Simulation summary

NbPd$_{3}$Te$_{3}$ (Pnma, #62) by r2SCAN+rVV10 → E$_{f}$ -0.40 eV per atom
HoVO$_{4}$ (I4$_{1}$/a, #88) by PBEsol → E$_{f}$ -3.08 eV per atom